Relaxed structures from a DFT study of one H2O molecule in amorphous GeS2

They can include metastable forms, forms that only their symmetry keeps from distorting, and reference structures, such as a clean host or a free molecule. Many lattices were held, and may come from another functional. Learned potentials proposed many of the starting structures, and made any amorphous part.

A cell of the film with one added H2O (34 Ge, 2 H, 1 O and 68 S atoms), relaxed in r2SCAN+rVV10:
105
Lattice="14.2272 -0.506 -0.2694 -0.4962 14.2241 -0.0402 -0.2698 -0.0432 13.937" pbc="T T T"
O 6.323 3.494 -0.082
Ge 9.817 1.63 0.093
Ge 12.842 3.182 0.172
Ge 2.506 8.888 0.198
Ge 6.517 1.649 0.501
H 6.069 4.087 0.695
S 8.575 10.047 0.69
S 13.62 1.168 0.76
S -0.044 5.373 1.093
S 8.634 6.28 1.062
S 4.533 1.258 1.336
S 11.837 8.586 1.263
S 10.985 3.293 1.367
Ge 10.988 6.024 1.481
S 5.746 8.054 1.532
S 5.45 11.822 1.589
S 8.175 1.73 1.847
Ge 7.981 8.198 1.858
S -0.273 12.145 2.081
S 5.013 4.9 2.215
S 2.675 9.401 2.393
Ge 4.874 9.843 2.476
Ge 12.568 10.197 2.716
Ge 4.296 2.878 2.872
S 2.114 2.572 3.002
S 10.695 11.015 3.584
S 1.959 6.269 3.732
Ge 1.189 11.37 3.733
Ge 5.906 12.262 3.712
S 11.317 6.162 3.816
S 8.048 12.771 3.823
S 11.965 0.235 3.937
S 13.456 3.519 4.027
S 8.335 8.486 4.033
Ge 6.085 4.878 4.236
S 8.28 4.694 4.293
Ge 1.435 4.195 4.359
S -0.307 9.676 4.377
S 4.594 13.883 4.457
S 5.369 10.278 4.594
Ge 9.383 6.623 4.682
S 5.4 2.837 4.79
Ge 11.404 12.531 5.039
Ge 12.995 1.719 5.262
S 5.327 6.582 5.441
Ge 3.123 6.231 5.635
S 8.26 1.261 5.988
S 13.35 11.958 5.987
Ge 8.124 13.287 5.985
S 0.65 1.364 6.405
S 2.416 4.236 6.364
Ge 4.791 13.442 6.63
S 11.43 2.366 6.699
S 9.426 7.327 6.84
S 10.046 12.595 6.834
S 2.472 7.92 6.937
S 2.94 12.256 6.88
S 12.988 5.833 6.953
S 6.583 12.213 7.179
S 13.489 13.613 7.208
S 7.206 3.998 7.583
Ge 7.21 1.781 7.87
S 5.103 1 7.97
Ge 12.408 3.915 7.965
Ge 11.182 6.601 8.017
S 5.731 8.581 8.213
Ge 3.824 7.568 8.668
S 3.986 5.375 9.017
S 0.794 10.978 9.041
Ge 2.65 12.209 9.069
S -0.135 3.317 9.217
S 10.751 4.737 9.21
S 11.991 8.286 9.3
Ge 6.106 4.761 9.366
S 8.637 9.524 9.421
S 8.453 1.075 9.589
S 2.52 -0.058 9.952
Ge 6.943 8.23 10.039
S 4.56 11.642 10.107
S 7.535 6.105 10.428
S 2.676 8.392 10.387
S 5.494 3.07 10.669
Ge 10.36 8.891 10.694
S 0.249 11.137 11.011
S 13.398 -0.141 11.161
Ge 7.37 2.035 11.279
Ge -0.203 4.005 11.311
S 0.087 6.194 11.258
Ge 4.115 9.808 11.271
Ge 0.525 13.339 11.334
S 6.023 8.915 11.946
S 12.026 3.108 11.954
S 10.958 10.581 12.063
S 9.789 7.446 12.301
S 1.454 3.042 12.438
S 8.671 3.323 12.497
S 6.487 0.415 12.586
Ge 0.306 1.234 13.154
S 3.255 10.566 13.18
Ge 0.568 6.564 13.375
S 1.236 13.779 13.412
H 6.951 3.732 13.466
Ge 10.129 9.229 13.64
S 0.086 8.728 13.654
S 2.783 6.723 13.761

A cell of the film with one added H2O (34 Ge, 2 H, 1 O and 68 S atoms), relaxed in r2SCAN+rVV10:
105
Lattice="14.2272 -0.506 -0.2694 -0.4962 14.2241 -0.0402 -0.2698 -0.0432 13.937" pbc="T T T"
Ge 9.96 1.267 0.084
Ge 12.798 3.133 0.231
Ge 2.475 8.885 0.218
Ge 6.834 1.485 0.257
S 8.557 10.092 0.74
S 13.785 1.189 0.832
O 10.547 13.709 0.867
H 11.994 -0.288 1
S 4.764 1.466 1.032
S -0.127 5.374 1.126
S 8.662 6.358 1.169
S 11.79 8.549 1.259
S 10.949 3.042 1.406
Ge 10.988 6.06 1.6
S 5.733 8.111 1.588
S 5.494 11.873 1.621
S 8.316 0.929 1.737
H 10.265 13.295 1.703
Ge 7.963 8.261 1.946
S -0.315 12.095 1.894
S 5.426 4.923 2.023
S 2.659 9.455 2.404
Ge 4.863 9.907 2.496
Ge 4.562 2.985 2.644
Ge 12.565 10.204 2.663
S 2.353 2.666 2.762
S 10.718 11.114 3.522
S 2.1 6.284 3.612
Ge 1.189 11.455 3.589
Ge 5.926 12.29 3.752
S 13.62 3.507 3.911
S 11.396 6.262 3.898
S 12.021 0.275 3.975
S 8.085 12.705 3.971
Ge 6.194 4.936 4.141
S 8.361 8.546 4.11
Ge 1.616 4.186 4.194
S -0.282 9.766 4.342
S 8.381 4.729 4.42
S 4.659 13.944 4.474
S 5.327 10.321 4.625
S 5.508 2.884 4.651
Ge 9.436 6.681 4.738
Ge 11.443 12.566 5.061
Ge 13.12 1.787 5.23
S 5.402 6.622 5.376
Ge 3.209 6.255 5.545
S 13.409 11.992 5.951
S 8.318 1.296 6.1
Ge 8.145 13.306 6.104
S 2.528 4.234 6.234
S 0.743 1.396 6.397
S 11.513 2.446 6.61
Ge 4.807 13.465 6.642
S 2.482 7.939 6.836
S 9.495 7.41 6.881
S 2.939 12.287 6.855
S 10.105 12.605 6.879
S 13.061 5.882 7.031
S 13.558 13.646 7.179
S 6.583 12.238 7.269
S 6.973 4.084 7.557
Ge 7.163 1.889 7.9
S 5.092 1.007 7.987
Ge 12.439 3.943 7.97
Ge 11.216 6.626 8.053
S 5.7 8.484 8.245
Ge 3.73 7.574 8.641
S 3.774 5.386 8.997
S 0.738 11.019 9.046
Ge 2.624 12.207 9.041
S 10.733 4.729 9.172
S -0.161 3.302 9.258
Ge 5.86 4.709 9.392
S 11.984 8.277 9.393
S 8.566 9.377 9.45
S 8.389 1.487 9.734
S 2.536 -0.058 9.956
Ge 6.856 8.112 10.105
S 4.52 11.59 10.069
S 2.591 8.404 10.368
S 5.069 2.977 10.556
S 7.292 5.962 10.574
Ge 10.299 8.83 10.737
S 0.306 11.131 11.049
S 13.46 -0.167 11.259
Ge 6.879 1.929 11.305
S -0.02 6.19 11.311
Ge 4.05 9.789 11.269
Ge -0.258 3.994 11.352
Ge 0.6 13.328 11.39
S 11.993 3.001 12.008
S 5.946 8.898 11.976
S 10.882 10.546 12.077
S 6.303 0.092 12.405
S 9.698 7.407 12.353
S 1.46 3.103 12.454
S 7.527 3.166 13.063
Ge 0.42 1.25 13.191
S 3.236 10.556 13.199
Ge 0.517 6.556 13.417
S 1.378 13.82 13.435
S 0.051 8.728 13.697
Ge 10.054 9.207 13.658
S 2.737 6.713 13.796

A cell of the film with one added H2O (34 Ge, 2 H, 1 O and 68 S atoms), relaxed in r2SCAN+rVV10:
105
Lattice="14.2272 -0.506 -0.2694 -0.4962 14.2241 -0.0402 -0.2698 -0.0432 13.937" pbc="T T T"
Ge 9.955 1.535 0.183
Ge 12.779 3.266 0.225
Ge 2.59 8.85 0.302
Ge 6.9 1.399 0.354
S 8.594 10.075 0.682
S 13.555 1.242 0.778
S 4.787 1.454 0.972
S -0.045 5.397 1.142
S 8.74 6.291 1.115
S 12.956 12.068 1.122
S 11.785 8.649 1.315
S 10.914 3.327 1.416
Ge 11.075 6.122 1.526
S 5.836 8.034 1.532
S 5.558 11.789 1.664
S 8.37 1.061 1.891
Ge 8.049 8.212 1.854
S 5.374 4.885 2.033
Ge 0.923 12.037 2.175
S 2.806 9.328 2.47
Ge 4.967 9.79 2.519
Ge 12.375 10.511 2.53
Ge 4.562 2.922 2.641
S 2.337 2.573 2.771
H 1.694 0.248 3.604
S 2.115 6.183 3.647
S 0.036 10.489 3.747
S 11.43 6.232 3.848
Ge 5.959 12.204 3.797
O 1.069 13.522 3.75
S 13.611 3.439 3.937
S 12.032 0.187 3.998
S 8.373 8.476 4.035
S 10.712 10.843 3.975
S 8.104 12.678 4.007
Ge 6.21 4.873 4.131
Ge 1.605 4.099 4.237
S 8.399 4.676 4.393
H 0.477 13.42 4.525
S 4.644 13.844 4.499
S 5.537 2.804 4.626
Ge 9.466 6.638 4.679
S 5.423 10.218 4.656
Ge 11.406 12.542 5.203
Ge 13.043 1.743 5.269
S 5.419 6.532 5.4
Ge 3.231 6.15 5.58
S 8.277 1.262 6.096
S 13.398 12.059 6.112
Ge 8.123 13.277 6.134
S 2.559 4.116 6.255
S 0.664 1.448 6.538
S 11.438 2.461 6.617
Ge 4.787 13.418 6.677
S 9.474 7.396 6.816
S 2.49 7.793 6.905
S 2.899 12.282 6.911
S 13.029 5.887 6.975
S 10.075 12.686 7.01
S 6.567 12.207 7.309
S 13.994 -0.522 7.39
S 7.011 4.03 7.647
Ge 7.169 1.83 7.922
Ge 12.394 3.973 7.944
S 5.094 0.979 8.015
Ge 11.202 6.663 8.003
S 5.715 8.371 8.263
Ge 3.755 7.462 8.704
S 3.821 5.276 9.124
S 0.734 11.03 9.149
Ge 2.628 12.203 9.107
S 10.714 4.785 9.158
S -0.205 3.375 9.27
S 11.992 8.325 9.308
S 8.574 9.337 9.422
Ge 5.927 4.645 9.503
S 8.449 1.325 9.71
S 2.578 -0.053 10.038
Ge 6.889 8.068 10.123
S 4.545 11.557 10.076
S 2.612 8.377 10.383
S 7.35 5.93 10.649
S 5.218 2.909 10.739
Ge 10.333 8.846 10.7
S 0.288 11.188 11.144
S 13.389 -0.117 11.185
Ge 7.03 1.775 11.34
Ge -0.337 4.116 11.344
S -0.065 6.307 11.332
Ge 4.077 9.76 11.29
Ge 0.545 13.398 11.411
S 11.905 3.19 12.018
S 5.981 8.875 11.981
S 10.925 10.562 12.025
S 9.794 7.411 12.322
S 6.47 -0.027 12.511
S 1.343 3.165 12.451
S 7.788 2.998 13.108
Ge 0.245 1.336 13.167
S 3.288 10.536 13.222
Ge 0.555 6.612 13.429
S 1.251 13.955 13.469
Ge 10.124 9.227 13.626
S 2.781 6.681 13.742
S 0.143 8.77 13.804

A cell of the film with one added H2O (34 Ge, 2 H, 1 O and 68 S atoms), relaxed in r2SCAN+rVV10:
105
Lattice="14.2272 -0.506 -0.2694 -0.4962 14.2241 -0.0402 -0.2698 -0.0432 13.937" pbc="T T T"
Ge 9.968 1.49 0.07
Ge 12.749 3.279 0.208
Ge 2.496 8.953 0.186
Ge 6.85 1.414 0.278
S 8.58 10.128 0.697
S 13.544 1.26 0.782
S 4.757 1.541 0.941
S -0.099 5.455 1.104
S 8.651 6.344 1.098
S 11.836 8.656 1.276
S 10.88 3.353 1.386
Ge 11 6.077 1.484
S 5.753 8.145 1.516
S 5.521 11.904 1.614
S 8.356 0.945 1.74
Ge 7.991 8.269 1.858
S 5.404 4.965 1.993
S -0.303 12.231 2.062
S 2.683 9.5 2.368
Ge 4.886 9.924 2.46
Ge 4.537 3.024 2.6
S 2.33 2.684 2.707
Ge 12.583 10.264 2.731
S 2.096 6.294 3.615
S 10.724 11.033 3.673
Ge 1.21 11.481 3.681
S 11.399 6.26 3.801
Ge 5.945 12.294 3.753
S 12.01 0.263 3.941
S 13.608 3.517 3.891
S 8.343 8.532 4.034
S 8.101 12.707 3.964
Ge 6.198 4.951 4.103
Ge 1.601 4.19 4.171
S 8.381 4.736 4.393
S -0.244 9.764 4.359
S 4.653 13.942 4.463
S 5.509 2.89 4.591
S 5.338 10.317 4.599
Ge 9.456 6.691 4.66
Ge 11.432 12.587 5.09
Ge 13.089 1.784 5.195
S 5.405 6.614 5.366
Ge 3.214 6.234 5.541
S 8.299 1.31 6.049
S 13.39 12.032 6.017
Ge 8.142 13.319 6.091
S 2.534 4.206 6.205
S 0.715 1.436 6.4
S 11.492 2.485 6.573
Ge 4.796 13.493 6.637
S 9.526 7.468 6.795
S 2.501 7.894 6.868
S 2.906 12.362 6.875
S 10.096 12.682 6.915
S 13.067 5.923 6.968
S 14.04 -0.522 7.256
S 6.57 12.269 7.266
S 7.06 4.09 7.609
Ge 7.179 1.883 7.866
Ge 12.429 3.992 7.913
S 5.094 1.057 7.964
Ge 11.231 6.686 7.988
S 5.745 8.458 8.235
Ge 3.778 7.544 8.652
S 3.845 5.355 9.033
S 10.734 4.799 9.117
S 0.756 11.074 9.081
Ge 2.633 12.272 9.07
S -0.192 3.362 9.245
S 12.013 8.338 9.33
Ge 5.945 4.722 9.44
S 8.604 9.417 9.433
S 8.416 1.333 9.67
S 2.569 -0.003 10.024
S 4.56 11.613 10.016
Ge 6.903 8.144 10.102
S 2.637 8.423 10.354
S 7.355 6.004 10.611
S 5.194 3.005 10.672
Ge 10.352 8.881 10.706
S 0.277 11.217 11.069
S 13.386 -0.097 11.179
Ge 4.086 9.828 11.242
Ge 6.962 1.808 11.261
Ge -0.315 4.092 11.325
S -0.003 6.278 11.273
Ge 0.545 13.42 11.395
S 11.914 3.201 11.988
S 5.993 8.964 11.957
S 10.958 10.602 12.042
S 9.788 7.474 12.343
S 6.226 0.044 12.403
H 9.331 12.497 12.397
S 1.349 3.151 12.462
H 7.866 12.928 12.673
S 7.78 2.974 13.031
O 8.778 13.032 12.989
Ge 0.242 1.325 13.183
S 3.262 10.618 13.153
Ge 0.521 6.641 13.385
S 1.215 13.911 13.473
S 0.071 8.813 13.66
Ge 10.121 9.284 13.659
S 2.741 6.776 13.764

A cell of the film with one added H2O (34 Ge, 2 H, 1 O and 68 S atoms), relaxed in r2SCAN+rVV10:
105
Lattice="14.2272 -0.506 -0.2694 -0.4962 14.2241 -0.0402 -0.2698 -0.0432 13.937" pbc="T T T"
S 3.026 6.752 -0.062
Ge 9.985 1.429 0.153
Ge 12.74 3.275 0.168
Ge 6.934 1.269 0.328
Ge 2.543 8.897 0.342
S 8.559 9.948 0.655
S 13.547 1.277 0.758
S 4.819 1.347 0.929
S -0.103 5.393 1.149
S 8.64 6.171 1.084
S 11.53 12.254 1.203
S 11.728 8.559 1.335
S 10.89 3.268 1.385
Ge 10.986 6.022 1.453
S 5.738 7.983 1.559
S 5.699 11.732 1.679
Ge 7.97 8.099 1.824
S 8.409 0.896 1.855
S 5.444 4.798 1.987
Ge -0.475 13.375 2.331
S 2.734 9.545 2.46
Ge 4.934 9.788 2.531
Ge 11.939 10.533 2.462
Ge 4.609 2.842 2.575
S 2.385 2.554 2.684
S -0.158 11.265 3.2
S 2.119 6.135 3.679
S 11.429 6.089 3.762
Ge 6.125 12.108 3.814
H 2.301 0.418 3.936
O 1.492 13.722 3.929
S 13.69 3.22 3.983
S 8.371 8.343 3.997
S 8.282 12.542 4.042
S 12.359 -0.125 4.071
Ge 6.242 4.769 4.098
Ge 1.67 4.019 4.209
S 8.423 4.546 4.38
S 10.859 10.441 4.431
S 4.824 13.746 4.548
S 5.567 2.696 4.569
Ge 9.485 6.511 4.632
S 5.484 10.145 4.659
H 1.504 13.455 4.861
Ge 13.284 1.511 5.361
S 5.462 6.43 5.376
Ge 11.57 12.294 5.399
Ge 3.277 6.056 5.588
S 8.359 1.164 6.095
S 2.639 3.998 6.219
Ge 8.252 13.181 6.16
S 13.493 11.859 6.44
S 11.602 2.207 6.632
S 0.869 1.261 6.723
Ge 4.926 13.285 6.713
S 9.519 7.287 6.762
S 13.046 5.737 6.89
S 2.533 7.677 6.937
S 3.018 12.186 6.989
S 10.188 12.694 7.125
S 6.711 12.086 7.338
S 7.028 3.926 7.616
S -0.627 14.083 7.814
Ge 7.251 1.736 7.918
Ge 12.463 3.828 7.904
Ge 11.232 6.513 7.943
S 5.198 0.843 8.047
S 5.771 8.22 8.27
Ge 3.807 7.337 8.729
S 10.733 4.617 9.062
S 3.853 5.146 9.122
S 0.906 10.912 9.191
Ge 2.786 12.106 9.201
S -0.093 3.338 9.279
S 12.03 8.152 9.278
S 8.62 9.181 9.4
Ge 5.961 4.519 9.491
S 8.536 1.274 9.714
Ge 6.942 7.92 10.13
S 4.72 11.398 10.078
S 2.237 14.041 10.166
S 2.703 8.247 10.432
S 7.396 5.78 10.646
S 5.259 2.783 10.725
Ge 10.379 8.693 10.676
S 13.442 -0.161 11.146
S 0.267 11.104 11.126
Ge 7.08 1.669 11.326
Ge 4.173 9.639 11.322
Ge -0.275 4.064 11.352
S 0.027 6.249 11.352
Ge 0.568 13.298 11.446
S 11.923 3.18 11.951
S 6.058 8.712 12.009
S 10.94 10.416 12.008
S 9.813 7.269 12.302
S 6.523 -0.146 12.476
S 1.378 3.084 12.488
S 7.81 2.889 13.105
Ge 0.242 1.267 13.175
S 3.33 10.494 13.19
Ge 0.553 6.612 13.469
Ge 10.094 9.098 13.601
S 1.111 13.777 13.581
S 0.105 8.768 13.803

A cell of the film with one added H2O (34 Ge, 2 H, 1 O and 68 S atoms), relaxed in r2SCAN+rVV10:
105
Lattice="14.2272 -0.506 -0.2694 -0.4962 14.2241 -0.0402 -0.2698 -0.0432 13.937" pbc="T T T"
Ge 10.058 1.625 0.089
Ge 12.839 3.433 0.101
Ge 2.654 9.02 0.242
Ge 7.016 1.415 0.292
S 8.706 10.109 0.613
S 13.612 1.432 0.724
S 4.903 1.484 0.886
S 8.761 6.329 1.042
S 0.023 5.527 1.064
S 11.844 12.457 1.114
S 10.983 3.476 1.307
S 11.893 8.747 1.282
Ge 11.108 6.18 1.397
S 5.863 8.134 1.476
S 5.752 11.88 1.614
S 8.509 1.095 1.814
Ge 8.088 8.26 1.777
S 5.53 4.934 1.935
S 2.826 9.647 2.368
Ge 12.118 10.709 2.406
Ge -0.367 13.601 2.44
Ge 4.678 2.983 2.533
Ge 5.026 9.919 2.455
S 2.468 2.662 2.648
S -0.022 11.463 3.296
S 2.178 6.259 3.633
S 11.536 6.245 3.706
Ge 6.126 12.272 3.757
S 13.764 3.336 3.922
Ge 6.33 4.91 4.045
S 8.445 8.478 3.959
S 8.276 12.737 3.982
S 12.386 0.002 4.057
Ge 1.748 4.129 4.154
S 8.515 4.695 4.344
S 10.855 10.661 4.27
S 5.658 2.839 4.518
S 4.762 13.877 4.46
Ge 9.588 6.655 4.579
S 5.539 10.288 4.59
Ge 13.367 1.638 5.311
S 5.53 6.57 5.311
H 13.585 8.312 5.305
Ge 11.597 12.433 5.392
Ge 3.348 6.179 5.535
H 12.294 9.107 5.54
S 8.4 1.33 6.048
O 13.048 8.706 6.008
Ge 8.251 13.345 6.106
S 2.709 4.125 6.171
S 13.464 11.936 6.499
S 0.959 1.295 6.574
S 11.694 2.321 6.596
Ge 4.905 13.468 6.641
S 9.682 7.438 6.698
S 13.224 5.819 6.843
S 2.629 7.811 6.886
S 2.993 12.398 6.955
S 10.166 12.794 7.081
S 6.689 12.256 7.255
S 7.111 4.093 7.616
S -0.083 -0.002 7.796
Ge 7.29 1.894 7.873
Ge 12.575 3.942 7.861
Ge 11.433 6.685 7.85
S 5.223 1.032 7.975
S 5.879 8.311 8.231
Ge 3.897 7.457 8.679
S 10.874 4.806 8.999
S 3.909 5.269 9.085
S -0.007 3.391 9.227
S 12.175 8.332 9.216
S 0.965 11.04 9.159
Ge 2.83 12.258 9.165
S 8.745 9.242 9.343
Ge 6.014 4.65 9.482
S 8.577 1.383 9.656
S 4.792 11.553 9.985
Ge 7.038 8.039 10.105
S 2.782 -0.058 10.227
S 2.81 8.39 10.381
Ge 10.514 8.796 10.62
S 5.313 2.898 10.698
S 7.407 5.903 10.697
S 0.332 11.206 11.099
S 13.498 -0.064 11.152
S 0.177 6.333 11.249
Ge 4.275 9.802 11.246
Ge 7.145 1.793 11.283
Ge -0.153 4.152 11.286
Ge 0.624 13.393 11.456
S 12.035 3.309 11.887
S 11.046 10.549 11.934
S 6.18 8.931 11.95
S 9.956 7.395 12.276
S 1.478 3.17 12.45
S 6.633 -0.022 12.455
S 7.875 3.04 13.048
S 3.423 10.642 13.117
Ge 0.313 1.382 13.158
Ge 0.684 6.722 13.366
Ge 10.23 9.241 13.545
S 1.16 13.885 13.599
S 0.22 8.875 13.684
S 2.884 6.834 13.786

A cell of the film (34 Ge and 68 S atoms), relaxed in r2SCAN+rVV10:
102
Lattice="14.2272 -0.506 -0.2694 -0.4962 14.2241 -0.0402 -0.2698 -0.0432 13.937" pbc="T T T"
Ge 9.824 1.672 0.087
Ge 12.828 3.187 0.181
Ge 2.496 8.896 0.185
Ge 6.575 1.22 0.573
S 8.568 10.072 0.697
S 13.584 1.164 0.769
S -0.036 5.363 1.088
S 8.655 6.3 1.084
S 4.52 1.277 1.186
S 11.843 8.636 1.253
S 10.973 3.323 1.385
Ge 11.009 6.077 1.475
S 5.75 8.076 1.526
S 5.45 11.856 1.59
S 8.105 1.848 1.851
Ge 7.99 8.214 1.864
S 5.295 4.816 2.046
S -0.307 12.207 2.104
S 2.671 9.444 2.372
Ge 4.875 9.859 2.462
Ge 12.544 10.241 2.723
Ge 4.411 2.923 2.768
S 2.216 2.612 2.868
S 10.67 11.041 3.604
S 2.065 6.257 3.68
Ge 1.17 11.416 3.731
Ge 5.892 12.285 3.719
S 11.367 6.216 3.804
S 8.022 12.855 3.827
S 11.977 0.256 3.921
S 13.539 3.521 3.966
S 8.334 8.483 4.043
Ge 6.159 4.869 4.141
Ge 1.525 4.182 4.284
S 8.35 4.677 4.371
S -0.317 9.714 4.369
S 4.553 13.891 4.452
S 5.379 10.291 4.582
S 5.447 2.833 4.714
Ge 9.426 6.635 4.675
Ge 11.386 12.567 5.045
Ge 13.038 1.745 5.222
S 5.394 6.555 5.387
Ge 3.203 6.196 5.598
S 13.323 11.98 6.003
Ge 8.1 13.346 5.998
S 8.243 1.318 6.057
S 2.485 4.192 6.299
S 0.672 1.375 6.391
S 11.456 2.415 6.628
Ge 4.753 13.468 6.632
S 9.475 7.368 6.824
S 10.024 12.647 6.837
S 2.504 7.855 6.922
S 2.9 12.284 6.873
S 13.031 5.859 6.973
S 6.556 12.246 7.167
S 13.485 13.648 7.204
S 7.123 4.012 7.685
Ge 7.171 1.8 7.94
Ge 12.42 3.931 7.944
S 5.063 1.014 7.984
Ge 11.205 6.619 8.014
S 5.734 8.478 8.227
Ge 3.81 7.503 8.687
S 0.763 10.97 9.028
S 3.925 5.316 9.097
Ge 2.619 12.201 9.064
S -0.165 3.293 9.218
S 10.745 4.739 9.173
S 12 8.287 9.325
S 8.619 9.463 9.414
Ge 6.039 4.719 9.504
S 8.414 1.098 9.656
S 2.494 -0.077 9.98
Ge 6.929 8.182 10.073
S 4.546 11.616 10.057
S 2.654 8.385 10.375
S 7.47 6.066 10.558
Ge 10.35 8.885 10.699
S 5.443 3.024 10.831
S 0.209 11.115 10.997
S 13.351 -0.165 11.167
Ge -0.234 3.984 11.313
S 0.095 6.166 11.253
Ge 4.096 9.802 11.252
Ge 0.479 13.312 11.338
Ge 7.361 2.042 11.39
S 11.99 3.123 11.968
S 6.006 8.942 11.951
S 10.924 10.602 12.045
S 9.786 7.455 12.321
S 1.416 3.006 12.44
S 6.594 0.227 12.577
S 8.568 3.325 12.651
Ge 0.259 1.209 13.161
S 3.234 10.578 13.154
Ge 0.575 6.555 13.369
S 1.169 13.737 13.426
S 0.079 8.718 13.635
Ge 10.116 9.257 13.638
S 2.786 6.73 13.769

A cell of the film with one added H2O (34 Ge, 2 H, 1 O and 68 S atoms), relaxed in r2SCAN+rVV10:
105
Lattice="13.929 0.1517 0.3745 0.147 13.489 0.2666 0.3714 0.2651 14.7419" pbc="T T T"
S 8.265 0.429 0.317
Ge 8.768 6.278 0.508
Ge 6.321 1.284 0.701
S 1.328 10.853 0.924
S 12.055 2.142 1.011
S 3.126 2.844 0.979
S 10.044 7.799 1.547
S 4.712 5.834 1.704
Ge 2.674 6.728 1.788
S 13.166 8.409 2.177
S 8.328 4.997 2.299
S 1.164 0.77 2.486
Ge 0.928 9.458 2.602
S 1.295 5.225 2.694
Ge 12.878 1.062 2.779
S 11.872 12.64 2.837
S 6.034 1.831 2.858
S 11.874 5.034 2.891
Ge 10.001 6.217 3.126
S 2.828 8.444 3.204
Ge 13.385 6.561 3.39
S 7.272 8.788 3.37
S 5.005 11.697 4.117
S 8.28 12.406 4.19
S 10.72 9.775 4.262
Ge 6.323 13.492 4.341
Ge 1.616 1.734 4.445
S 3.305 3.157 4.38
S 6.057 7.514 4.429
S 0.448 10.604 4.489
Ge 6.953 10.658 4.544
Ge 12.255 11.338 4.6
S 12.228 1.772 4.824
S 9.628 6.705 5.273
S 13.721 3.031 5.439
S 13.325 7.195 5.53
Ge 11.315 8.122 5.623
S 2.538 13.353 5.697
S 6.007 0.969 6.114
S 5.546 4.697 6.237
Ge 3.477 3.893 6.477
S 11.576 12.324 6.524
Ge 6.265 8.107 6.61
S 7.286 10.066 6.68
S 1.972 5.518 6.793
Ge 3.974 0.535 6.885
H 1.003 13.377 6.953
S 4.131 8.614 7.126
H 13.303 13.374 7.165
S 11.219 8.563 7.798
O 14.036 13.687 7.776
S 9.484 3.786 7.941
S 3.173 2.292 8.016
Ge 3.089 6.948 8.127
S 7.45 6.913 8.105
Ge 11.541 10.729 8.126
S 4.393 12.095 8.205
Ge 6.08 5.175 8.347
S 13.536 10.825 9.222
S 8.161 0.399 9.281
S 12.651 4.397 9.332
S 1.448 7.975 9.268
S 11.714 0.736 9.381
Ge 8.409 2.578 9.498
S 4.316 5.776 9.544
S 9.897 10.98 9.547
Ge 13.653 12.983 9.538
S 6.36 3.421 9.688
Ge 10.496 4.532 9.793
Ge 3.058 11.857 9.986
S 1.476 13.464 10.321
S 1.684 4.537 10.418
S 9.802 6.558 10.395
Ge 2.518 9.486 10.541
Ge 10.152 13.001 10.516
S 4.522 8.687 10.957
S 9.694 3.026 11.248
Ge 13.478 4.596 11.4
S 7.449 10.062 11.65
S 4.418 12.352 11.714
S 3.77 2.232 12.09
S 13.054 6.627 12.227
Ge 5.305 10.351 12.201
S 12.846 2.643 12.33
Ge 2.692 4.165 12.356
Ge 10.832 6.772 12.37
S 1.331 9.986 12.394
S 10.426 12.863 12.648
S 4.309 5.589 12.902
S 10.61 8.913 12.932
Ge 8.469 9.346 13.534
Ge 8.149 12.801 13.472
S 1.109 4.385 13.934
S 10.255 5.222 13.865
S 1.404 0.591 14.015
Ge 3.463 1.511 14.163
Ge 14.042 2.564 14.212
S 7.423 7.471 14.194
Ge 2.619 9.665 14.209
S 6.816 3.551 14.401
S 4.83 10.028 14.351
S 2.148 7.535 14.57
Ge 4.892 4.565 14.812
S 8.496 10.953 14.983
S 5.21 13.589 15.017

A cell of the film with one added H2O (34 Ge, 2 H, 1 O and 68 S atoms), relaxed in r2SCAN+rVV10:
105
Lattice="13.929 0.1517 0.3745 0.147 13.489 0.2666 0.3714 0.2651 14.7419" pbc="T T T"
S 8.287 0.528 0.306
Ge 8.763 6.363 0.517
Ge 6.318 1.333 0.705
S 1.389 10.903 0.945
S 12.006 2.193 1.005
S 3.111 2.854 1.027
S 10.035 7.874 1.563
S 4.702 5.867 1.738
Ge 2.667 6.772 1.814
S 13.158 8.464 2.146
S 8.317 5.064 2.289
S 1.035 0.8 2.63
Ge 0.915 9.502 2.605
S 1.276 5.26 2.678
Ge 12.765 1.114 2.808
S 5.983 1.886 2.846
S 11.81 12.675 2.813
S 11.852 5.094 2.86
Ge 9.99 6.281 3.132
S 2.799 8.473 3.242
Ge 13.373 6.612 3.357
S 7.18 8.877 3.375
S 4.859 11.755 4.163
S 8.143 12.462 4.235
S 10.693 9.857 4.267
S 6.018 7.531 4.411
Ge 6.183 13.549 4.35
S 3.083 3.069 4.474
S 0.425 10.659 4.467
Ge 6.818 10.715 4.586
Ge 12.234 11.421 4.596
Ge 1.357 1.689 4.655
S 11.978 1.867 4.784
S 9.62 6.781 5.274
S 13.47 3.077 5.492
S 13.317 7.247 5.493
Ge 11.319 8.195 5.588
S 5.791 1.092 6.063
S 2.114 13.374 6.086
S 5.368 4.845 6.201
Ge 3.362 3.925 6.508
S 11.674 12.46 6.516
Ge 6.206 8.093 6.602
S 7.2 10.07 6.698
Ge 3.788 0.581 6.908
S 1.851 5.537 6.865
S 4.087 8.596 7.174
S 9.604 3.991 7.845
S 11.312 8.666 7.764
S 7.427 6.878 8.045
Ge 11.667 10.834 8.024
S 3.144 2.372 8.104
Ge 3.063 6.908 8.165
S 4.486 12.17 8.184
Ge 6.045 5.149 8.335
S 8.492 0.456 8.957
S 13.803 10.897 8.969
S 6.345 3.084 9.168
S 12.05 0.814 9.333
Ge 8.505 2.652 9.268
S 12.691 4.497 9.373
S 1.478 7.958 9.373
S 4.309 5.739 9.571
S 10.248 11.035 9.688
Ge 13.816 12.907 9.695
Ge 10.531 4.681 9.755
Ge 3.21 11.808 9.961
S 1.65 13.469 10.309
S 9.964 6.754 10.377
Ge 10.352 13.145 10.428
S 1.688 4.546 10.459
Ge 2.612 9.463 10.577
O 6.987 5.671 10.918
H 7.865 6.076 11.034
S 4.609 8.649 11.003
S 9.605 3.175 11.133
Ge 13.49 4.649 11.456
H 6.926 4.958 11.572
S 7.535 10.112 11.644
S 4.544 12.342 11.689
S 3.775 2.257 12.128
Ge 5.389 10.339 12.217
S 13.12 6.678 12.32
S 12.817 2.705 12.363
Ge 2.686 4.182 12.397
Ge 10.912 6.877 12.411
S 1.424 10.056 12.399
S 10.523 13.181 12.574
S 4.286 5.614 12.948
S 10.691 9.002 13.001
Ge 8.225 12.936 13.419
Ge 8.538 9.443 13.543
S 10.205 5.306 13.822
S 1.106 4.41 13.972
S 1.388 0.631 14.076
Ge 3.456 1.537 14.199
Ge 14.018 2.601 14.247
S 7.437 7.602 14.218
Ge 2.677 9.718 14.236
S 6.794 3.614 14.423
S 4.893 10.069 14.372
S 2.175 7.597 14.585
Ge 4.857 4.596 14.862
S 8.614 11.105 14.931
S 5.235 13.621 15.001
